Relaxed structures from a DFT study of HCOOH adsorbed on Mo(321) precovered with 3.6 N(CH3)2 per nm²

They can include metastable forms and reference structures, such as a clean host or a free molecule. Learned potentials proposed many of the starting structures, and made any amorphous part.

A slab (C9H26Mo66N4O2), relaxed in rev-vdW-DF2 with the first 30 atoms held:
107
Lattice="9.9571 0 0 -1.9914 11.1768 0 0 0 25" pbc="T T F"
Mo 0 0 6
Mo 7.966 1.863 6
Mo 5.974 3.726 6
Mo 3.983 5.588 6
Mo 1.991 7.451 6
Mo 0 9.314 6
Mo 2.987 0.532 6.841
Mo 0.996 2.395 6.841
Mo 8.961 4.258 6.841
Mo 6.97 6.121 6.841
Mo 4.978 7.983 6.841
Mo 2.987 9.846 6.841
Mo 5.974 1.065 7.683
Mo 3.983 2.927 7.683
Mo 1.991 4.79 7.683
Mo 0 6.653 7.683
Mo 7.966 8.516 7.683
Mo 5.974 10.379 7.683
Mo 8.961 1.597 8.525
Mo 6.97 3.46 8.525
Mo 4.978 5.322 8.525
Mo 2.987 7.185 8.525
Mo 0.996 9.048 8.525
Mo -0.996 10.911 8.525
Mo 3.983 0.266 9.366
Mo 1.991 2.129 9.366
Mo 0 3.992 9.366
Mo 7.966 5.854 9.366
Mo 5.974 7.717 9.366
Mo 3.983 9.58 9.366
Mo 6.988 0.811 10.211
Mo 4.999 2.666 10.205
Mo 3.009 4.526 10.214
Mo 1.007 6.382 10.226
Mo -0.983 8.257 10.22
Mo 6.989 10.121 10.208
Mo 0.041 1.295 11.059
Mo 8.012 3.185 11.068
Mo 6.022 5.03 11.092
Mo 4.014 6.892 11.064
Mo 2.021 8.755 11.052
Mo 0.029 10.634 11.075
Mo 4.977 9.326 11.808
Mo 2.994 1.881 11.878
Mo 1.038 3.693 11.889
Mo -0.98 5.616 11.912
Mo 6.963 7.46 11.895
Mo 3.005 11.169 11.88
Mo 4.01 4.218 12.743
Mo 7.979 0.465 12.755
Mo 5.994 2.3 12.753
Mo 1.975 6.084 12.756
Mo -0.03 7.968 12.798
Mo 7.975 9.797 12.775
Mo 8.945 2.988 13.43
Mo 6.941 4.801 13.529
Mo 4.957 6.766 13.497
Mo 2.979 8.551 13.451
Mo 1.013 10.43 13.452
Mo 1.045 1.081 13.592
Mo 4.119 1.569 14.336
Mo 2.001 3.404 14.309
Mo -0.019 5.307 14.255
Mo 5.958 9.031 14.298
Mo 4.011 10.831 14.28
Mo 7.955 7.189 14.459
O 5.005 4.97 14.674
C 4.026 4.103 15.274
H 2.782 5.6 15.441
N 1.034 1.884 15.651
H 9.007 2.726 15.671
H 0.771 7.92 15.88
N 5.301 0.68 16.026
H 6.671 2.297 15.992
H 4.57 3.477 16.006
O 3.069 4.838 16.034
N -0.653 6.349 15.993
N 6.912 8.296 16.06
H -1.656 9.89 16.126
H 2.83 0.93 16.214
C -0.244 2.149 16.31
H 5.613 6.67 16.513
H 9.212 1.204 16.593
H 7.923 4.861 16.63
C 0.345 7.233 16.625
H 2.08 10.204 16.558
C 1.89 1.276 16.67
C 6.198 1.618 16.717
C 7.584 9.382 16.788
C 8.707 5.512 17.045
C 6.015 7.578 16.984
C 2.766 10.923 17.029
H 1.417 0.392 17.141
H 1.165 6.635 17.069
H -0.105 2.759 17.225
H 6.849 10.128 17.154
H 6.994 1.071 17.259
H 5.16 8.216 17.279
H -0.114 7.822 17.441
H 2.129 2.002 17.475
H 5.641 2.215 17.47
H -0.476 4.88 17.521
H 3.586 10.357 17.51
H 8.12 8.99 17.674
H 4.216 0.288 17.829
H 8.264 6.138 17.84
H 6.552 7.295 17.909

A slab (C9H26Mo66N4O2), relaxed in rev-vdW-DF2 with the first 30 atoms held:
107
Lattice="9.9571 0 0 -1.9914 11.1768 0 0 0 25" pbc="T T F"
Mo 0 0 6
Mo 7.966 1.863 6
Mo 5.974 3.726 6
Mo 3.983 5.588 6
Mo 1.991 7.451 6
Mo 0 9.314 6
Mo 2.987 0.532 6.841
Mo 0.996 2.395 6.841
Mo 8.961 4.258 6.841
Mo 6.97 6.121 6.841
Mo 4.978 7.983 6.841
Mo 2.987 9.846 6.841
Mo 5.974 1.065 7.683
Mo 3.983 2.927 7.683
Mo 1.991 4.79 7.683
Mo 0 6.653 7.683
Mo 7.966 8.516 7.683
Mo 5.974 10.379 7.683
Mo 8.961 1.597 8.525
Mo 6.97 3.46 8.525
Mo 4.978 5.322 8.525
Mo 2.987 7.185 8.525
Mo 0.996 9.048 8.525
Mo -0.996 10.911 8.525
Mo 3.983 0.266 9.366
Mo 1.991 2.129 9.366
Mo 0 3.992 9.366
Mo 7.966 5.854 9.366
Mo 5.974 7.717 9.366
Mo 3.983 9.58 9.366
Mo 6.991 0.797 10.231
Mo 4.994 2.664 10.22
Mo 3.007 4.539 10.205
Mo 1.006 6.403 10.214
Mo -0.988 8.26 10.225
Mo 6.999 10.114 10.211
Mo 0.03 1.302 11.057
Mo 7.995 3.167 11.054
Mo 6.013 5.043 11.072
Mo 4.02 6.88 11.057
Mo 2.029 8.764 11.051
Mo 0.047 10.621 11.068
Mo 0.988 3.743 11.814
Mo 4.984 0.026 11.907
Mo 2.99 1.899 11.869
Mo -0.986 5.592 11.892
Mo 6.956 7.489 11.924
Mo 5.012 9.29 11.885
Mo 1.973 6.061 12.743
Mo 7.95 0.483 12.754
Mo 5.954 2.374 12.788
Mo 3.984 4.202 12.783
Mo -0.005 7.93 12.775
Mo 7.994 9.797 12.873
Mo 1.038 1.172 13.426
Mo 8.958 2.982 13.442
Mo 2.971 8.575 13.412
Mo 6.98 4.816 13.46
Mo 4.993 6.602 13.543
Mo 1.024 10.469 13.457
Mo 1.986 3.445 14.306
Mo 0.02 5.268 14.296
Mo 3.983 10.87 14.277
Mo 8.064 7.166 14.374
Mo 3.959 1.583 14.469
Mo 5.791 8.949 14.472
H -1.219 10.011 14.641
C 7.607 9.909 15.134
H 9.161 0.577 15.411
H 2.751 8.168 15.527
N 4.766 7.351 15.591
O 7.475 8.724 15.81
H 6.727 2.311 15.906
N 5.306 0.736 15.999
N -0.712 6.272 16.027
H 0.531 7.986 16.012
O 7.43 10.988 15.998
N 2.893 2.655 16.064
H 4.335 4.192 16.159
H 6.52 6.363 16.247
C 3.437 7.562 16.167
H 2.931 6.598 16.347
H 1.531 1.071 16.479
H 8.063 4.579 16.54
C 6.315 1.603 16.64
H 1.908 10.44 16.616
C 5.579 6.745 16.661
C 0.061 7.304 16.736
C 3.597 3.704 16.811
H 7.143 0.992 17.047
C 1.979 1.943 16.973
C 8.678 5.35 17.028
C 2.716 11.057 17.036
H 5.048 5.896 17.123
H 3.497 8.123 17.122
H 2.888 4.47 17.186
H 1.158 2.608 17.306
H 0.849 6.839 17.358
H -0.601 7.894 17.397
H 5.869 2.169 17.478
H 5.812 7.484 17.451
H 3.483 10.388 17.474
H -0.467 4.846 17.587
H 4.113 3.28 17.694
H 8.056 5.896 17.763
H 4.295 0.492 17.859
H 2.515 1.601 17.878

A slab (C9H26Mo66N4O2), relaxed in rev-vdW-DF2 with the first 30 atoms held:
107
Lattice="9.9571 0 0 -1.9914 11.1768 0 0 0 25" pbc="T T F"
Mo 0 0 6
Mo 7.966 1.863 6
Mo 5.974 3.726 6
Mo 3.983 5.588 6
Mo 1.991 7.451 6
Mo 0 9.314 6
Mo 2.987 0.532 6.841
Mo 0.996 2.395 6.841
Mo 8.961 4.258 6.841
Mo 6.97 6.121 6.841
Mo 4.978 7.983 6.841
Mo 2.987 9.846 6.841
Mo 5.974 1.065 7.683
Mo 3.983 2.927 7.683
Mo 1.991 4.79 7.683
Mo 0 6.653 7.683
Mo 7.966 8.516 7.683
Mo 5.974 10.379 7.683
Mo 8.961 1.597 8.525
Mo 6.97 3.46 8.525
Mo 4.978 5.322 8.525
Mo 2.987 7.185 8.525
Mo 0.996 9.048 8.525
Mo -0.996 10.911 8.525
Mo 3.983 0.266 9.366
Mo 1.991 2.129 9.366
Mo 0 3.992 9.366
Mo 7.966 5.854 9.366
Mo 5.974 7.717 9.366
Mo 3.983 9.58 9.366
Mo 6.986 0.803 10.223
Mo 4.989 2.659 10.225
Mo 3.007 4.533 10.21
Mo 1.012 6.396 10.215
Mo -0.984 8.259 10.208
Mo 6.98 10.118 10.171
Mo 0.036 1.3 11.061
Mo 7.994 3.17 11.05
Mo 6.006 5.045 11.082
Mo 4.022 6.882 11.052
Mo 2.037 8.765 11.054
Mo 0.039 10.633 11.084
Mo 0.993 3.72 11.821
Mo 4.985 0.021 11.927
Mo 2.986 1.889 11.886
Mo -0.978 5.584 11.886
Mo 6.974 7.479 11.9
Mo 5.02 9.295 11.87
Mo 7.964 0.487 12.751
Mo 5.949 2.382 12.801
Mo 3.989 4.209 12.777
Mo 1.987 6.057 12.756
Mo 0.012 7.92 12.752
Mo 8.004 9.837 12.77
Mo 8.948 2.99 13.441
Mo 2.987 8.562 13.417
Mo 0.969 1.144 13.543
Mo 6.99 4.822 13.46
Mo 1.001 10.45 13.467
Mo 5.017 6.659 13.574
Mo 1.991 3.43 14.303
Mo 0.031 5.27 14.29
Mo 8.107 7.215 14.341
Mo 5.856 8.99 14.35
Mo 4.022 10.866 14.285
Mo 4.007 1.614 14.476
C -1.534 9.988 14.968
H 9.169 0.316 15.284
H -0.471 9.851 15.323
O 0.155 0.129 15.549
N 4.97 7.427 15.649
H 2.994 8.293 15.64
O 7.642 8.969 15.587
H 6.755 2.312 15.942
H 4.434 4.392 15.939
H 0.689 7.952 15.948
N 5.337 0.733 16.006
N -0.649 6.315 16.012
N 3.042 2.801 16.051
H 6.753 6.456 16.213
C 3.677 7.688 16.282
H 3.153 6.747 16.523
H 8.118 4.641 16.572
H 1.951 10.415 16.596
H 1.744 1.237 16.698
C 6.337 1.596 16.663
C 3.768 3.916 16.674
C 5.829 6.833 16.675
C 0.169 7.33 16.691
C 8.767 5.4 17.034
C 2.729 11.057 17.036
H 7.164 0.984 17.073
C 2.199 2.159 17.076
H 3.06 4.676 17.06
H 5.341 5.976 17.174
H 3.796 8.275 17.214
H 0.925 6.85 17.341
H -0.468 7.981 17.322
H 1.382 2.84 17.388
H 6.103 7.577 17.448
H 5.883 2.15 17.507
H 4.366 3.562 17.535
H 3.495 10.414 17.511
H -0.364 4.88 17.556
H 4.266 0.491 17.834
H 8.188 5.952 17.798
H 2.796 1.932 17.979

A slab (C9H26Mo66N4O2), relaxed in rev-vdW-DF2 with the first 30 atoms held:
107
Lattice="9.9571 0 0 -1.9914 11.1768 0 0 0 25" pbc="T T F"
Mo 0 0 6
Mo 7.966 1.863 6
Mo 5.974 3.726 6
Mo 3.983 5.588 6
Mo 1.991 7.451 6
Mo 0 9.314 6
Mo 2.987 0.532 6.841
Mo 0.996 2.395 6.841
Mo 8.961 4.258 6.841
Mo 6.97 6.121 6.841
Mo 4.978 7.983 6.841
Mo 2.987 9.846 6.841
Mo 5.974 1.065 7.683
Mo 3.983 2.927 7.683
Mo 1.991 4.79 7.683
Mo 0 6.653 7.683
Mo 7.966 8.516 7.683
Mo 5.974 10.379 7.683
Mo 8.961 1.597 8.525
Mo 6.97 3.46 8.525
Mo 4.978 5.322 8.525
Mo 2.987 7.185 8.525
Mo 0.996 9.048 8.525
Mo -0.996 10.911 8.525
Mo 3.983 0.266 9.366
Mo 1.991 2.129 9.366
Mo 0 3.992 9.366
Mo 7.966 5.854 9.366
Mo 5.974 7.717 9.366
Mo 3.983 9.58 9.366
Mo 6.981 0.817 10.214
Mo 4.979 2.679 10.238
Mo 3.013 4.518 10.215
Mo 1.016 6.395 10.223
Mo -0.981 8.246 10.216
Mo 6.985 10.127 10.201
Mo 0.022 1.297 11.04
Mo 2.025 8.761 11.046
Mo 7.992 3.174 11.054
Mo 5.999 5.052 11.095
Mo 4.025 6.884 11.064
Mo 0.033 10.631 11.064
Mo 1.004 3.718 11.837
Mo 4.985 9.321 11.812
Mo 4.996 0.01 11.893
Mo 2.982 1.893 11.891
Mo -0.994 5.615 11.912
Mo 6.979 7.489 11.885
Mo 1.958 6.05 12.719
Mo 7.948 0.481 12.758
Mo 5.96 2.346 12.776
Mo -0.02 7.961 12.8
Mo 7.976 9.803 12.759
Mo 3.99 4.26 12.904
Mo 8.954 2.977 13.429
Mo 7.019 4.852 13.449
Mo 3 8.565 13.421
Mo 1.007 10.435 13.446
Mo 0.991 1.094 13.505
Mo 5.002 6.731 13.546
Mo 0.006 5.236 14.276
Mo 6.016 9.036 14.299
Mo 3.984 10.81 14.283
Mo 3.992 1.494 14.401
Mo 1.89 3.334 14.355
Mo 8.026 7.225 14.469
N 4.363 5.264 14.994
H 6.121 4.029 15.264
H 2.58 6.357 15.376
C 5.292 4.511 15.838
H -1.237 9.937 15.823
C 1.472 1.729 15.863
C 3.326 5.76 15.921
N 5.171 0.547 16.017
H 1.602 0.638 15.973
O 2.759 2.361 15.987
N -0.69 6.24 16.022
H 0.692 7.853 16.03
N 7.16 8.527 16.028
H 6.77 1.937 16.134
H 4.772 3.664 16.323
H -0.007 2.849 16.398
H 2.812 4.921 16.438
H 1.662 10.284 16.385
H 8.012 4.602 16.528
C 7.941 9.667 16.55
H 5.724 5.141 16.637
H 3.775 6.401 16.706
C 0.234 7.14 16.732
H 7.302 10.555 16.72
C 6.123 1.351 16.802
O 0.563 2.178 16.831
H 5.762 7.125 16.775
C 2.355 10.931 16.945
C 8.65 5.348 17.02
C 6.323 8.003 17.115
H 1.034 6.559 17.229
H 6.767 0.688 17.412
H 5.592 2.031 17.495
H -0.298 7.703 17.52
H 5.594 8.764 17.458
H -1.544 9.405 17.515
H 3.762 0.419 17.609
H -0.523 4.816 17.593
H 2.995 10.283 17.575
H 8.041 5.916 17.747
H 6.94 7.722 17.99

A slab (C9H26Mo66N4O2), relaxed in rev-vdW-DF2 with the first 30 atoms held:
107
Lattice="9.9571 0 0 -1.9914 11.1768 0 0 0 25" pbc="T T F"
Mo 0 0 6
Mo 7.966 1.863 6
Mo 5.974 3.726 6
Mo 3.983 5.588 6
Mo 1.991 7.451 6
Mo 0 9.314 6
Mo 2.987 0.532 6.841
Mo 0.996 2.395 6.841
Mo 8.961 4.258 6.841
Mo 6.97 6.121 6.841
Mo 4.978 7.983 6.841
Mo 2.987 9.846 6.841
Mo 5.974 1.065 7.683
Mo 3.983 2.927 7.683
Mo 1.991 4.79 7.683
Mo 0 6.653 7.683
Mo 7.966 8.516 7.683
Mo 5.974 10.379 7.683
Mo 8.961 1.597 8.525
Mo 6.97 3.46 8.525
Mo 4.978 5.322 8.525
Mo 2.987 7.185 8.525
Mo 0.996 9.048 8.525
Mo -0.996 10.911 8.525
Mo 3.983 0.266 9.366
Mo 1.991 2.129 9.366
Mo 0 3.992 9.366
Mo 7.966 5.854 9.366
Mo 5.974 7.717 9.366
Mo 3.983 9.58 9.366
Mo 6.996 0.804 10.211
Mo 4.996 2.68 10.215
Mo 3.004 4.526 10.223
Mo 1.01 6.401 10.208
Mo -0.997 8.264 10.178
Mo 6.988 10.123 10.229
Mo 0.044 1.308 11.071
Mo 8.007 3.172 11.068
Mo 6.02 5.037 11.059
Mo 4.029 6.896 11.063
Mo 2.019 8.766 11.064
Mo 0.035 10.614 11.07
Mo 4.983 0.011 11.81
Mo 2.998 1.863 11.906
Mo 0.996 3.74 11.883
Mo -0.986 5.616 11.85
Mo 6.985 7.482 11.894
Mo 4.971 9.336 11.896
Mo 7.95 0.495 12.784
Mo 5.977 2.339 12.752
Mo 3.976 4.213 12.796
Mo 1.999 6.023 12.764
Mo 0.019 7.952 12.756
Mo 7.919 9.801 12.807
Mo 4.985 6.7 13.444
Mo 3.006 8.543 13.431
Mo 0.97 1.145 13.469
Mo 8.995 2.979 13.455
Mo 7.013 4.859 13.456
Mo 0.986 10.447 13.523
Mo 4.002 1.51 14.261
Mo 0.082 5.367 14.325
Mo 4.009 10.917 14.296
Mo 7.904 7.134 14.36
Mo 2.004 3.421 14.472
Mo 5.956 9.03 14.477
C 0.535 8.107 14.941
H 1.597 7.925 15.276
H -0.625 9.691 15.264
O 0.307 9.447 15.528
O -0.277 7.127 15.587
H 8.501 0.623 15.99
N 3.285 2.45 16.015
H 4.819 3.912 16.022
H 5.436 6.205 15.981
N 1.072 4.557 16.059
N 6.818 7.824 16.093
N 5.024 10.286 16.051
H 2.712 5.893 16.182
H 1.75 1.067 16.514
H -0.484 3.164 16.458
H 3.611 8.801 16.605
C 7.77 0.203 16.696
C 4.344 3.201 16.712
C 6.042 6.746 16.729
C 1.899 5.509 16.818
H 7.977 9.475 16.77
H 7.091 1.017 17.018
C 2.617 1.559 16.978
C 0.091 3.948 16.973
C 4.133 9.664 17.044
H 5.124 2.51 17.088
H 6.714 6.007 17.212
H 1.287 6.36 17.168
C 7.535 8.547 17.154
H 3.308 0.768 17.333
H -0.615 4.713 17.351
H 3.371 10.383 17.402
H 5.365 7.146 17.506
H 3.939 3.749 17.582
H 8.353 7.929 17.566
H 6.308 11.012 17.594
H 2.337 5.018 17.704
H 0.596 3.499 17.85
H 2.273 2.127 17.863
H 4.706 9.323 17.927
H 6.847 8.809 17.977

A slab (C9H26Mo66N4O2), relaxed in rev-vdW-DF2 with the first 30 atoms held:
107
Lattice="9.9571 0 0 -1.9914 11.1768 0 0 0 25" pbc="T T F"
Mo 0 0 6
Mo 7.966 1.863 6
Mo 5.974 3.726 6
Mo 3.983 5.588 6
Mo 1.991 7.451 6
Mo 0 9.314 6
Mo 2.987 0.532 6.841
Mo 0.996 2.395 6.841
Mo 8.961 4.258 6.841
Mo 6.97 6.121 6.841
Mo 4.978 7.983 6.841
Mo 2.987 9.846 6.841
Mo 5.974 1.065 7.683
Mo 3.983 2.927 7.683
Mo 1.991 4.79 7.683
Mo 0 6.653 7.683
Mo 7.966 8.516 7.683
Mo 5.974 10.379 7.683
Mo 8.961 1.597 8.525
Mo 6.97 3.46 8.525
Mo 4.978 5.322 8.525
Mo 2.987 7.185 8.525
Mo 0.996 9.048 8.525
Mo -0.996 10.911 8.525
Mo 3.983 0.266 9.366
Mo 1.991 2.129 9.366
Mo 0 3.992 9.366
Mo 7.966 5.854 9.366
Mo 5.974 7.717 9.366
Mo 3.983 9.58 9.366
Mo 6.989 0.809 10.221
Mo 4.994 2.666 10.228
Mo 3.004 4.53 10.229
Mo 1.023 6.402 10.207
Mo -0.983 8.268 10.212
Mo 6.971 10.117 10.216
Mo 0.007 10.631 10.986
Mo 0.042 1.311 11.067
Mo 8 3.173 11.052
Mo 6.004 5.03 11.061
Mo 4.019 6.916 11.092
Mo 2.032 8.767 11.072
Mo -0.99 5.605 11.802
Mo 2.989 1.876 11.913
Mo 0.999 3.761 11.87
Mo 6.982 7.469 11.908
Mo 4.993 9.339 11.896
Mo 2.987 11.175 11.856
Mo -0.001 7.933 12.746
Mo 7.992 0.493 12.762
Mo 5.95 2.316 12.793
Mo 3.967 4.21 12.811
Mo 1.994 6.072 12.789
Mo 7.96 9.824 12.785
Mo 8.984 2.996 13.434
Mo 6.973 4.831 13.428
Mo 0.972 10.421 13.442
Mo 1.02 1.161 13.46
Mo 4.974 6.718 13.47
Mo 3.032 8.541 13.557
Mo 0.015 5.313 14.29
Mo 7.996 7.091 14.261
Mo 4.056 10.849 14.337
Mo 3.976 1.528 14.363
Mo 1.999 3.452 14.487
Mo 6.083 9.079 14.453
H 8.656 0.84 15.645
H 1.423 8.226 15.57
C 1.54 10.23 15.57
O 2.179 8.851 15.702
O 4.529 0.001 15.835
H 4.864 4.073 15.861
N 3.298 2.651 16.042
N 7.266 8.021 16.017
N 5.355 10.384 16.012
N 0.926 4.577 16.069
H -1.305 9.615 16.093
H 2.446 6.05 16.222
H -0.532 3.075 16.437
H 5.839 6.502 16.432
H 0.781 10.263 16.375
C 8.077 0.401 16.472
C 4.383 3.456 16.634
H 1.762 1.355 16.729
C 1.66 5.593 16.841
C 8.233 8.845 16.757
H 7.372 1.167 16.854
C 6.642 7.056 16.941
H 4.244 8.813 16.919
C -0.043 3.91 16.959
C 2.636 1.899 17.119
H 5.146 2.791 17.085
H -0.891 8.222 17.146
H 0.98 6.391 17.201
C 4.732 9.758 17.189
H 8.768 0.141 17.298
H 9.129 4.619 17.287
H 7.391 6.323 17.303
H 3.997 4.114 17.435
H 3.337 1.17 17.564
H 7.754 9.334 17.626
H 3.962 10.423 17.62
H 2.126 5.138 17.736
H 6.219 7.563 17.825
H 2.302 2.581 17.919
H 0.452 3.52 17.866
H 5.496 9.572 17.963

A slab (C8H24Mo66N4), relaxed in rev-vdW-DF2 with the first 30 atoms held:
102
Lattice="9.9571 0 0 -1.9914 11.1768 0 0 0 25" pbc="T T F"
Mo 0 0 6
Mo 7.966 1.863 6
Mo 5.974 3.726 6
Mo 3.983 5.588 6
Mo 1.991 7.451 6
Mo 0 9.314 6
Mo 2.987 0.532 6.841
Mo 0.996 2.395 6.841
Mo 8.961 4.258 6.841
Mo 6.97 6.121 6.841
Mo 4.978 7.983 6.841
Mo 2.987 9.846 6.841
Mo 5.974 1.065 7.683
Mo 3.983 2.927 7.683
Mo 1.991 4.79 7.683
Mo 0 6.653 7.683
Mo 7.966 8.516 7.683
Mo 5.974 10.379 7.683
Mo 8.961 1.597 8.525
Mo 6.97 3.46 8.525
Mo 4.978 5.322 8.525
Mo 2.987 7.185 8.525
Mo 0.996 9.048 8.525
Mo -0.996 10.911 8.525
Mo 3.983 0.266 9.366
Mo 1.991 2.129 9.366
Mo 0 3.992 9.366
Mo 7.966 5.854 9.366
Mo 5.974 7.717 9.366
Mo 3.983 9.58 9.366
Mo 6.993 0.808 10.211
Mo 4.993 2.677 10.219
Mo 3.001 4.53 10.226
Mo 1.019 6.397 10.211
Mo -0.981 8.265 10.219
Mo 6.984 10.118 10.226
Mo 0.043 1.31 11.075
Mo 8 3.167 11.06
Mo 6.006 5.035 11.064
Mo 4.026 6.898 11.075
Mo 2.025 8.756 11.06
Mo 0.032 10.624 11.064
Mo 4.979 0.014 11.814
Mo -0.995 5.602 11.814
Mo 2.997 1.883 11.914
Mo 0.993 3.754 11.885
Mo 6.98 7.472 11.914
Mo 4.976 9.342 11.885
Mo 7.96 0.478 12.784
Mo 5.966 2.338 12.765
Mo 3.96 4.227 12.804
Mo 1.986 6.067 12.784
Mo -0.008 7.926 12.765
Mo 7.943 9.816 12.804
Mo 8.98 2.985 13.449
Mo 6.972 4.837 13.441
Mo 3.006 8.574 13.45
Mo 0.997 10.425 13.441
Mo 0.985 1.138 13.468
Mo 4.968 6.726 13.467
Mo 3.991 1.513 14.27
Mo 0.011 5.3 14.303
Mo 7.974 7.102 14.27
Mo 3.995 10.889 14.303
Mo 1.995 3.443 14.475
Mo 5.979 9.032 14.474
N 3.266 2.488 16.01
H 4.687 4.064 16.014
N 7.248 8.077 16.009
H -1.283 9.649 16.016
H 8.453 0.555 16.061
N 1.008 4.606 16.054
H 2.471 6.143 16.065
N 4.995 10.198 16.054
H 1.835 0.999 16.51
H 5.813 6.591 16.507
H -0.345 3.047 16.553
H 3.638 8.643 16.556
C 7.708 0.111 16.738
C 4.254 3.33 16.708
C 1.727 5.695 16.741
C 8.238 8.915 16.709
C 2.641 1.578 16.985
C 0.122 3.928 17.017
C 6.62 7.167 16.983
C 4.11 9.523 17.018
H 7.011 0.909 17.06
H 5.077 2.707 17.111
H 1.028 6.491 17.066
H -0.898 8.289 17.112
H 3.388 0.865 17.387
H -0.683 4.607 17.36
H 7.365 6.452 17.385
H 3.307 10.204 17.364
H 3.788 3.861 17.559
H 2.239 5.312 17.644
H 7.773 9.447 17.56
H 6.226 10.906 17.642
H 2.224 2.142 17.84
H 6.204 7.731 17.838
H 0.689 3.606 17.91
H 4.677 9.199 17.91
